Calculated properties

At the hybrid DFT (HSE06) level, a Hf2Au8Zn(001) slab (Immm, #71) (6.3 Å thick) shows a density of electronic states g(E) within roughly 0.2 eV on either side of the Fermi level of 0.234 states/eV per atom.